At the DFT (r2SCAN) level, Ba4SbI2Cl3 in Cm shows a long-wavelength refractive index (mean over directions) of 1.931. At the DFT-PBEsol level, MgCdZn2S4 in I-42m, #121 shows a long-wavelength refractive index (mean over directions) of 2.364. At the DFT-PBEsol level, Ca2MgTe3 in P-3m1, #164 shows a long-wavelength refractive index (mean over directions) of 2.724 and a birefringence (extraordinary less ordinary index) of 0.007. At the DFT (r2SCAN) level, Sr2SSe in P4/mmm, #123 shows a long-wavelength refractive index (mean over directions) of 2.116 and a birefringence (extraordinary less ordinary index) of -0.003. At the DFT-PBEsol level, BaMoO4 in P2_1/m, #11 shows a long-wavelength refractive index (mean over directions) of 1.891. According to DFT-PBEsol, Sr2CuO2Cl in R-3m, #166 has a long-wavelength refractive index (mean over directions) of 1.933 and a birefringence (extraordinary less ordinary index) of -0.091. At the DFT-PBEsol level, LiLaNBr in R3m, #160 shows a long-wavelength refractive index (mean over directions) of 2.366 and a birefringence (extraordinary less ordinary index) of -0.424. At the DFT-PBEsol level, CsYTe2 in P-3m1, #164 shows a long-wavelength refractive index (mean over directions) of 2.613. According to DFT-PBEsol, CsIrS2 in R3m, #160 has a long-wavelength refractive index (mean over directions) of 3.092. At the DFT-PBEsol level, Na6S2Se in I4/mmm shows a long-wavelength refractive index (mean over directions) of 1.923 and a birefringence (extraordinary less ordinary index) of -0.001. According to DFT-PBEsol, ScIn2AlN4 in R-3m, #166 has a long-wavelength refractive index (mean over directions) of 2.897. At the DFT-PBEsol level, ZrGeO4 in I4_1/amd, #141 shows a long-wavelength refractive index (mean over directions) of 2.131 and a birefringence (extraordinary less ordinary index) of 0.112. According to DFT (r2SCAN), SrSn2S3 in C2/m, #12 (remark: doubtful) has a long-wavelength refractive index (mean over directions) of 3.574. According to DFT-PBEsol, MgHgS2 in Cm has a long-wavelength refractive index (mean over directions) of 2.710. At the DFT-PBEsol level, ScZnAlO4 in R3m shows a long-wavelength refractive index (mean over directions) of 2.024 and a birefringence (extraordinary less ordinary index) of -0.057. At the DFT-PBEsol level, MgZrIrIn in F-43m shows a long-wavelength refractive index (mean over directions) of 4.511 and a birefringence (extraordinary less ordinary index) of 0.000. According to DFT-PBEsol, TiO2 in Pmmn, #59 (remark: doubtful) has a long-wavelength refractive index (mean over directions) of 2.347. In experiments on TiO2 (anatase, I41/amd), the refractive index is 2.55 (powder). At the DFT-PBEsol level, CaTa2O6 in P-31m, #162 shows a long-wavelength refractive index (mean over directions) of 2.081 and a birefringence (extraordinary less ordinary index) of -0.375. At the DFT-PBEsol level, ScTaO4 in P2_1/c, #14 shows a long-wavelength refractive index (mean over directions) of 2.324. According to DFT-PBEsol, BeInAlSe4 in I-4, #82 has a long-wavelength refractive index (mean over directions) of 2.681. At the DFT-PBEsol level, LaTlSe2 in P6_3/mmc, #194 shows a long-wavelength refractive index (mean over directions) of 2.841 and a birefringence (extraordinary less ordinary index) of 0.060. At the DFT-PBEsol level, NaSrSeCl in R3m shows a long-wavelength refractive index (mean over directions) of 1.952 and a birefringence (extraordinary less ordinary index) of -0.111. According to DFT-PBEsol, Ba2CaTe3 in P-3m1, #164 has a long-wavelength refractive index (mean over directions) of 2.562. According to DFT-PBEsol, Sr3PCl3 in Pm-3m, #221 has a long-wavelength refractive index (mean over directions) of 2.104 and a birefringence (extraordinary less ordinary index) of 0.000. According to DFT-PBEsol, SrBaF4 in R-3m, #166 has a long-wavelength refractive index (mean over directions) of 1.535 and a birefringence (extraordinary less ordinary index) of 0.001. At the DFT-PBEsol level, Sc2GaAlN4 in I-4, #82 shows a long-wavelength refractive index (mean over directions) of 2.497 and a birefringence (extraordinary less ordinary index) of -0.024. At the DFT-PBEsol level, Ga5P4Sb in I-4, #82 shows a long-wavelength refractive index (mean over directions) of 3.480. At the DFT-PBEsol level, Be2Al2Si2P5N in P1, #1 (remark: doubtful) shows a long-wavelength refractive index (mean over directions) of 3.162. According to DFT-PBEsol, SnHf2SiO8 in Immm, #71 has a long-wavelength refractive index (mean over directions) of 2.115. According to DFT-PBEsol, Ca2CN2F2 in P-3m1, #164 has a long-wavelength refractive index (mean over directions) of 1.673 and a birefringence (extraordinary less ordinary index) of 0.210. At the DFT-PBEsol level, Mg2Zn5S7 in R3m shows a long-wavelength refractive index (mean over directions) of 2.335 and a birefringence (extraordinary less ordinary index) of -0.021. According to DFT-PBEsol, InB4P4Sb in I-4 has a long-wavelength refractive index (mean over directions) of 3.485.